Simulation summary

- the aqueous cleavage of the Ge-O bond of Ge(GeH3)2(OH)-OGeH3 (a cluster model of germanium's native oxide) by OH⁻, 3 further explicit waters, etchant at 1 mol/L, associative path: ωB97M-V/C-PCM//B3LYP-D4 (remark: this method missed its lab check) effective activation Gibbs energy at 25 °C (maximum rise above the lowest preceding minimum, reactants included) 33.3 kJ/mol, log10(k_Eyring/s⁻¹) per bond at 25 °C with 1 mol/L etchant 7.0